Computed values

1. (10$\bar{1}$0)-oriented AlN whose outermost Al atoms each carry one NH$_2$ and whose outermost N atoms each carry one H, Al atom (bonded to 2 C and Cl, and to N of the surface) of intact adsorbed AlMe2Cl, coverage = 1.08/nm2: PBEsol ΔSCF on r2SCAN+rVV10 geometries (remark: its lab check passed, but had no case like this) core-level Al 2p3/2 binding-energy shift (relative to the substrate's own line) -0.01 eV